Relaxed structures from a DFT study of Ru on Si's site at the 90° Shockley partial in Si (Fd-3m)

They can include metastable forms and reference structures, such as a clean host or a free molecule. Learned potentials proposed many of the starting structures, and made any amorphous part.

The defect in the dipole's cell (RuSi575, charge -2), relaxed in r2SCAN:
576
Lattice="18.8602 -18.9094 0.0129 21.0645 18.9094 -0.0214 0 0 15.3992" pbc="T T T"
Si 19.63 -16.152 0.013
Si 21.819 -15.348 0.017
Si 15.046 -13.028 0.01
Si 21.735 -12.989 0.013
Si 17.27 -12.219 0.014
Si 23.92 -12.154 0.011
Si 10.542 -9.893 0.017
Si 17.255 -9.852 0.012
Si 23.906 -9.81 0.009
Si 19.482 -9.058 0.012
Si 19.525 -6.696 0.013
Si 8.259 -5.89 0.011
Si 15.07 -5.905 0.007
Si 21.754 -5.899 0.01
Si 28.357 -5.898 0.012
Si 28.433 -3.552 0.017
Si 15.174 -3.537 0.008
Si 21.874 -3.543 0.014
Si 3.675 -2.759 0.016
Si 17.45 -2.762 0.01
Si 24.109 -2.743 0.004
Si 17.751 -0.411 0.019
Si 24.419 -0.399 0.012
Si 1.072 0.394 0.018
Si 19.993 0.393 0.007
Si 20.264 2.744 0.014
Si 26.998 2.698 0.026
Si 7.336 2.792 0.001
Si 13.742 2.893 0.018
Si 29.319 3.366 0.012
Si 22.515 3.537 0.02
Si 36.17 3.514 -0.008
Si 15.952 3.603 0.01
Si 29.349 5.779 0.029
Si 16.013 5.939 0.006
Si 22.619 5.897 0.012
Si 31.587 6.609 -0.002
Si 18.225 6.708 0.004
Si 24.864 6.671 0.018
Si 24.892 9.039 0.007
Si 18.246 9.054 -0.002
Si 13.844 9.843 0.013
Si 20.454 9.847 -0.003
Si 27.129 9.819 0.015
Si 13.814 12.18 0.029
Si 20.418 12.203 -0.013
Si 27.102 12.196 0
Si 22.627 12.993 -0.009
Si 22.531 15.352 -0.016
Si 3.34 -0.399 0.076
Si 7.626 0.427 0.071
Si 13.35 0.61 0.267
Si 31.201 -0.293 0.808
Si 11.135 0.615 1.259
Si 33.392 -0.546 1.724
Si 11.723 -3.431 1.808
Si 10.575 2.867 1.761
Si 16.298 -16.155 1.924
Si 18.502 -15.354 1.937
Si 18.411 -12.996 1.935
Si 25.024 -12.952 1.922
Si 13.881 -12.273 1.936
Si 20.62 -12.201 1.935
Si 13.887 -9.878 1.93
Si 20.596 -9.844 1.933
Si 27.193 -9.802 1.902
Si 9.428 -9.055 1.942
Si 16.128 -9.072 1.939
Si 29.411 -9.069 1.918
Si 22.804 -9.04 1.934
Si 16.169 -6.694 1.943
Si 22.841 -6.69 1.935
Si 29.41 -6.744 1.917
Si 9.435 -6.648 1.931
Si 18.418 -5.911 1.94
Si 25.055 -5.902 1.925
Si 31.562 -5.862 1.934
Si 11.687 -5.833 1.87
Si 25.156 -3.552 1.931
Si 4.833 -3.537 1.944
Si 18.53 -3.547 1.946
Si 31.511 -3.481 1.894
Si 33.74 -2.853 1.895
Si 20.783 -2.753 1.938
Si 27.37 -2.776 1.946
Si 14.062 -2.706 1.912
Si 21.034 -0.398 1.947
Si 27.592 -0.418 1.946
Si 23.292 0.394 1.921
Si 37.67 0.392 1.868
Si 16.969 2.749 1.938
Si 23.609 2.742 1.948
Si 4.07 2.763 1.931
Si 32.709 3.35 1.922
Si 19.195 3.54 1.94
Si 6.222 3.612 1.904
Si 12.71 3.73 1.922
Si 32.706 5.771 1.92
Si 19.298 5.896 1.93
Si 25.98 5.87 1.946
Si 12.732 6.039 1.926
Si 14.947 6.741 1.929
Si 21.522 6.693 1.934
Si 8.342 6.781 1.86
Si 28.263 9.015 1.942
Si 14.95 9.07 1.926
Si 21.555 9.053 1.925
Si 17.151 9.849 1.919
Si 23.78 9.844 1.928
Si 17.112 12.192 1.906
Si 23.754 12.209 1.92
Si 19.304 12.991 1.91
Si 25.978 13.005 1.924
Si 19.203 15.343 1.893
Si 21.389 16.144 1.903
Si 21.053 18.502 1.902
Si 7.057 -2.708 1.955
Si 14.534 -0.377 2.013
Si 4.472 0.414 1.997
Si 16.755 0.394 1.967
Si 30.352 2.624 2.025
Si 25.897 3.498 1.955
Si 28.248 6.615 1.96
Si 6.787 -0.34 2.106
Si 29.771 0.327 2.47
Si 11.237 -0.344 3.468
Si 34.333 0.361 3.696
Si 9.463 3.688 3.695
Si 26.09 -9.061 3.837
Si 12.774 -9.041 3.848
Si 26.098 -6.733 3.849
Si 12.794 -6.64 3.827
Si 28.312 -6.021 3.844
Si 34.808 -3.606 3.837
Si 10.662 -2.652 3.756
Si 36.609 -0.409 3.788
Si 1.082 0.4 3.83
Si 33.985 2.712 3.826
Si 13.684 2.781 3.829
Si 36.206 3.532 3.831
Si 15.994 5.896 3.847
Si 9.448 6.014 3.761
Si 11.641 6.781 3.846
Si 18.238 9.034 3.838
Si 11.638 9.103 3.845
Si 20.446 9.836 3.847
Si 13.843 9.863 3.832
Si 13.815 12.204 3.821
Si 20.412 12.193 3.834
Si 27.145 12.25 3.847
Si 16.015 12.964 3.835
Si 22.619 12.985 3.84
Si 22.517 15.343 3.828
Si 18.104 16.147 3.817
Si 19.633 -16.149 3.862
Si 21.821 -15.345 3.867
Si 15.061 -13.013 3.856
Si 21.728 -12.993 3.861
Si 17.284 -12.216 3.861
Si 23.921 -12.192 3.856
Si 10.545 -9.883 3.864
Si 17.262 -9.851 3.86
Si 23.891 -9.848 3.855
Si 19.487 -9.061 3.86
Si 19.527 -6.701 3.861
Si 15.057 -5.876 3.867
Si 21.751 -5.904 3.86
Si 8.323 -5.809 3.864
Si 28.331 -3.712 3.857
Si 15.135 -3.498 3.874
Si 21.861 -3.548 3.861
Si 8.311 -3.392 3.854
Si 3.653 -2.767 3.858
Si 24.088 -2.758 3.858
Si 30.459 -2.822 3.942
Si 17.43 -2.748 3.874
Si 3.32 -0.406 3.862
Si 17.721 -0.397 3.937
Si 24.297 -0.402 3.868
Si 13.436 0.422 3.907
Si 19.987 0.394 3.901
Si 26.519 0.358 3.853
Si 20.267 2.746 3.869
Si 26.983 2.694 3.906
Si 7.29 2.895 3.856
Si 15.904 3.545 3.857
Si 22.516 3.541 3.868
Si 29.349 5.815 3.921
Si 22.625 5.905 3.86
Si 31.603 6.621 3.854
Si 18.209 6.683 3.851
Si 24.871 6.688 3.861
Si 24.906 9.062 3.853
Si 27.148 9.858 3.856
Si 29.323 3.416 3.981
Si 7.697 0.603 4.123
Si 29.856 -0.621 4.626
Si 9.903 0.607 5.124
Si 27.673 -0.613 5.629
Si 10.441 2.853 5.627
Si 11.714 -3.439 5.742
Si 33.713 -2.795 5.748
Si 33.45 -0.427 5.688
Si 37.717 0.398 5.711
Si 8.352 6.751 5.713
Si 14.933 9.04 5.747
Si 17.121 12.154 5.743
Si 19.219 15.342 5.741
Si 21.111 18.51 5.746
Si 16.294 -16.156 5.785
Si 18.5 -15.359 5.791
Si 18.408 -13 5.79
Si 25.017 -12.944 5.796
Si 13.937 -12.213 5.785
Si 20.616 -12.21 5.79
Si 20.587 -9.854 5.788
Si 13.915 -9.837 5.773
Si 27.194 -9.824 5.757
Si 9.429 -9.055 5.792
Si 16.15 -9.052 5.784
Si 22.794 -9.06 5.782
Si 29.399 -9.058 5.784
Si 9.434 -6.652 5.787
Si 16.185 -6.684 5.783
Si 22.82 -6.714 5.787
Si 29.4 -6.736 5.786
Si 31.608 -5.999 5.789
Si 18.431 -5.907 5.787
Si 25.03 -5.944 5.779
Si 11.683 -5.838 5.766
Si 31.583 -3.678 5.792
Si 4.814 -3.552 5.778
Si 25.091 -3.61 5.791
Si 18.544 -3.548 5.789
Si 27.298 -2.902 5.778
Si 20.795 -2.752 5.793
Si 7.025 -2.71 5.77
Si 14.025 -2.7 5.824
Si 21.071 -0.401 5.816
Si 4.302 0.404 5.82
Si 23.308 0.402 5.815
Si 16.954 2.745 5.79
Si 4.067 2.771 5.782
Si 23.6 2.752 5.801
Si 19.188 3.534 5.79
Si 25.875 3.524 5.805
Si 32.859 3.506 5.789
Si 6.226 3.629 5.8
Si 12.655 3.586 5.754
Si 12.699 5.933 5.757
Si 19.294 5.893 5.78
Si 25.969 5.891 5.794
Si 32.78 5.878 5.778
Si 14.913 6.698 5.76
Si 21.522 6.686 5.784
Si 28.224 6.666 5.813
Si 21.553 9.047 5.774
Si 28.254 9.049 5.79
Si 17.144 9.813 5.759
Si 23.778 9.835 5.778
Si 23.747 12.2 5.767
Si 19.306 12.985 5.755
Si 25.97 12.992 5.77
Si 21.405 16.145 5.755
Si 6.516 -0.375 5.882
Si 16.6 0.402 5.865
Si 30.634 2.684 5.889
Si 14.273 -0.338 5.956
Si 31.278 0.382 6.13
Si 9.81 -0.375 7.311
Si 34.829 -3.642 7.641
Si 10.408 -2.684 7.598
Si 26.769 0.336 7.638
Si 34.512 0.358 7.609
Si 9.459 3.676 7.587
Si 9.437 6 7.64
Si 19.627 -16.153 7.722
Si 21.817 -15.351 7.721
Si 15.064 -13.006 7.718
Si 21.731 -12.992 7.716
Si 17.286 -12.208 7.719
Si 23.917 -12.161 7.714
Si 10.548 -9.872 7.721
Si 17.262 -9.842 7.716
Si 23.898 -9.818 7.71
Si 12.785 -9.059 7.702
Si 19.488 -9.054 7.715
Si 26.106 -9.035 7.685
Si 12.818 -6.672 7.679
Si 19.527 -6.692 7.718
Si 26.134 -6.695 7.702
Si 8.259 -5.889 7.712
Si 15.075 -5.899 7.711
Si 21.756 -5.899 7.716
Si 28.348 -5.932 7.716
Si 28.397 -3.59 7.726
Si 8.184 -3.514 7.699
Si 15.178 -3.532 7.712
Si 21.869 -3.539 7.725
Si 3.675 -2.758 7.718
Si 17.456 -2.757 7.717
Si 24.104 -2.748 7.721
Si 17.763 -0.408 7.735
Si 24.458 -0.402 7.692
Si 36.723 -0.414 7.657
Si 1.069 0.393 7.742
Si 20.013 0.391 7.737
Si 20.265 2.744 7.72
Si 27.022 2.699 7.697
Si 34.007 2.696 7.72
Si 7.333 2.79 7.701
Si 13.74 2.893 7.717
Si 29.334 3.44 7.748
Si 22.515 3.536 7.729
Si 36.216 3.537 7.707
Si 15.949 3.607 7.705
Si 29.355 5.832 7.722
Si 16.009 5.945 7.695
Si 22.618 5.896 7.716
Si 31.607 6.635 7.706
Si 11.64 6.745 7.679
Si 18.223 6.707 7.701
Si 24.864 6.672 7.724
Si 24.891 9.041 7.709
Si 11.64 9.069 7.683
Si 18.244 9.053 7.693
Si 13.86 9.793 7.682
Si 20.452 9.848 7.695
Si 27.127 9.824 7.72
Si 13.849 12.112 7.679
Si 20.417 12.204 7.686
Si 27.101 12.2 7.702
Si 16.031 12.931 7.661
Si 22.626 12.995 7.692
Si 22.531 15.354 7.687
Si 18.118 16.131 7.663
Si 30.619 -2.879 7.76
Si 3.338 -0.399 7.786
Si 7.623 0.426 7.77
Si 13.348 0.61 7.967
Si 31.198 -0.644 8.244
Si 11.132 0.614 8.957
Si 33.34 -0.632 9.369
Si 11.722 -3.43 9.509
Si 10.573 2.866 9.46
Si 18.501 -15.356 9.649
Si 18.41 -12.997 9.644
Si 25.02 -12.958 9.624
Si 13.887 -12.267 9.643
Si 20.62 -12.201 9.64
Si 13.891 -9.873 9.634
Si 20.598 -9.843 9.638
Si 27.185 -9.817 9.607
Si 9.429 -9.053 9.649
Si 16.131 -9.068 9.644
Si 29.399 -9.087 9.624
Si 22.808 -9.037 9.638
Si 29.401 -6.765 9.632
Si 16.174 -6.69 9.647
Si 22.848 -6.685 9.639
Si 9.434 -6.646 9.633
Si 31.626 -6.103 9.637
Si 18.423 -5.907 9.646
Si 25.065 -5.896 9.631
Si 11.687 -5.831 9.573
Si 31.646 -3.81 9.615
Si 4.83 -3.538 9.647
Si 25.171 -3.543 9.644
Si 33.78 -2.923 9.583
Si 14.061 -2.705 9.613
Si 37.658 0.383 9.639
Si 23.633 2.738 9.643
Si 4.069 2.76 9.635
Si 16.965 2.758 9.638
Si 32.724 3.368 9.641
Si 19.194 3.544 9.643
Si 6.22 3.608 9.606
Si 12.707 3.729 9.621
Si 32.714 5.785 9.629
Si 19.295 5.9 9.631
Si 25.99 5.858 9.639
Si 12.731 6.037 9.626
Si 14.948 6.733 9.625
Si 21.52 6.694 9.636
Si 8.337 6.77 9.562
Si 28.265 9.016 9.643
Si 14.954 9.058 9.623
Si 21.552 9.054 9.625
Si 17.153 9.841 9.616
Si 23.778 9.843 9.629
Si 17.116 12.182 9.608
Si 23.751 12.208 9.621
Si 19.305 12.987 9.612
Si 25.977 13.005 9.627
Si 19.205 15.338 9.602
Si 21.39 16.142 9.61
Si 21.048 18.498 9.635
Si 16.297 -16.162 9.654
Si 18.537 -3.542 9.653
Si 27.394 -2.772 9.663
Si 7.055 -2.709 9.657
Si 20.794 -2.748 9.652
Si 14.532 -0.375 9.714
Si 21.105 -0.399 9.663
Si 27.654 -0.42 9.679
Si 4.474 0.412 9.703
Si 16.751 0.401 9.671
Si 23.403 0.382 9.658
Si 30.371 2.668 9.734
Si 25.921 3.481 9.654
Si 28.253 6.614 9.675
Si 6.788 -0.342 9.808
Si 29.886 0.342 9.834
Si 11.234 -0.344 11.166
Si 9.463 3.683 11.395
Si 26.102 -9.042 11.54
Si 12.793 -6.644 11.529
Si 30.627 -2.971 11.518
Si 10.66 -2.652 11.456
Si 36.478 -0.436 11.507
Si 34.111 0.257 11.489
Si 1.088 0.4 11.545
Si 13.683 2.783 11.529
Si 36.155 3.494 11.543
Si 9.446 6.008 11.463
Si 11.639 6.774 11.548
Si 18.233 9.037 11.544
Si 24.908 9.054 11.55
Si 20.443 9.836 11.549
Si 20.408 12.192 11.54
Si 27.145 12.245 11.547
Si 16.019 12.945 11.54
Si 22.616 12.982 11.543
Si 22.513 15.339 11.535
Si 18.095 16.138 11.524
Si 19.637 -16.149 11.57
Si 21.824 -15.341 11.57
Si 15.037 -13.044 11.566
Si 21.733 -12.988 11.564
Si 17.265 -12.231 11.566
Si 23.926 -12.183 11.559
Si 10.544 -9.892 11.568
Si 17.257 -9.863 11.564
Si 23.902 -9.835 11.558
Si 19.485 -9.064 11.562
Si 12.769 -9.047 11.551
Si 19.534 -6.701 11.564
Si 26.126 -6.705 11.555
Si 28.337 -5.963 11.558
Si 15.055 -5.878 11.568
Si 21.763 -5.895 11.565
Si 8.322 -5.811 11.566
Si 28.397 -3.633 11.587
Si 34.81 -3.628 11.561
Si 15.133 -3.499 11.575
Si 21.888 -3.538 11.569
Si 8.31 -3.394 11.555
Si 3.65 -2.769 11.562
Si 17.428 -2.745 11.574
Si 24.124 -2.738 11.574
Si 3.323 -0.409 11.569
Si 17.73 -0.395 11.63
Si 24.471 -0.397 11.614
Si 13.431 0.424 11.605
Si 20.004 0.393 11.592
Si 33.922 2.643 11.563
Si 20.276 2.746 11.565
Si 27.019 2.693 11.603
Si 7.29 2.891 11.557
Si 22.528 3.536 11.564
Si 15.9 3.553 11.56
Si 29.357 5.778 11.622
Si 15.99 5.906 11.556
Si 22.629 5.9 11.556
Si 31.595 6.61 11.565
Si 18.206 6.687 11.554
Si 24.877 6.678 11.559
Si 11.636 9.093 11.551
Si 13.858 9.806 11.557
Si 27.15 9.851 11.559
Si 13.844 12.122 11.572
Si 26.768 0.337 11.713
Si 29.34 3.374 11.743
Si 30.495 -0.671 11.845
Si 7.702 0.601 11.824
Si 9.905 0.607 12.826
Si 10.442 2.852 13.328
Si 11.712 -3.441 13.441
Si 33.705 -2.773 13.445
Si 37.664 0.378 13.395
Si 8.352 6.751 13.413
Si 21.079 18.506 13.437
Si 16.276 -16.17 13.483
Si 18.487 -15.365 13.489
Si 18.405 -13.004 13.49
Si 25.019 -12.943 13.496
Si 13.882 -12.268 13.486
Si 20.616 -12.204 13.489
Si 13.892 -9.876 13.473
Si 20.598 -9.844 13.488
Si 27.194 -9.825 13.458
Si 9.426 -9.062 13.492
Si 16.131 -9.073 13.484
Si 29.395 -9.057 13.484
Si 22.809 -9.036 13.482
Si 9.433 -6.658 13.487
Si 16.177 -6.699 13.481
Si 22.856 -6.681 13.487
Si 29.397 -6.736 13.492
Si 31.6 -6.011 13.502
Si 18.425 -5.914 13.484
Si 25.072 -5.879 13.479
Si 11.68 -5.841 13.466
Si 31.6 -3.698 13.504
Si 4.815 -3.555 13.477
Si 18.543 -3.553 13.484
Si 25.202 -3.527 13.487
Si 20.796 -2.752 13.488
Si 7.025 -2.712 13.47
Si 14.021 -2.7 13.522
Si 27.415 -2.71 13.502
Si 32.985 -0.491 13.458
Si 21.089 -0.402 13.5
Si 4.313 0.406 13.518
Si 23.335 0.395 13.499
Si 16.955 2.747 13.487
Si 23.612 2.748 13.497
Si 4.073 2.771 13.482
Si 32.684 3.363 13.491
Si 19.19 3.536 13.485
Si 25.887 3.515 13.505
Si 6.229 3.63 13.5
Si 12.656 3.585 13.455
Si 32.721 5.771 13.479
Si 12.7 5.931 13.46
Si 19.295 5.895 13.479
Si 25.974 5.881 13.492
Si 28.235 6.642 13.515
Si 14.913 6.699 13.481
Si 21.523 6.685 13.48
Si 14.932 9.04 13.489
Si 21.553 9.046 13.473
Si 28.256 9.029 13.489
Si 17.141 9.818 13.47
Si 23.78 9.83 13.475
Si 17.112 12.159 13.461
Si 23.748 12.195 13.466
Si 19.299 12.985 13.461
Si 25.97 12.989 13.469
Si 19.205 15.341 13.451
Si 21.393 16.143 13.458
Si 6.523 -0.376 13.582
Si 28.108 -0.415 13.583
Si 16.594 0.404 13.553
Si 30.486 2.276 13.617
Si 14.269 -0.337 13.65
Ru 30.574 -0.084 13.982
Si 9.813 -0.375 15.012
Si 34.385 0.32 15.208
Si 10.409 -2.685 15.298
Si 30.555 -2.567 15.278
Si 36.632 -0.419 15.321
Si 26.706 0.351 15.335
Si 9.461 3.679 15.288
Si 9.439 6.003 15.34
Si 12.775 -9.071 15.397
Si 26.111 -9.019 15.381
Si 12.814 -6.682 15.376
Si 26.147 -6.675 15.397
Si 34.79 -3.62 15.352
Si 8.185 -3.515 15.398
Si 33.954 2.659 15.38
Si 11.643 6.749 15.379
Si 11.641 9.073 15.382
Si 16.011 12.955 15.373
Si 18.088 16.135 15.367
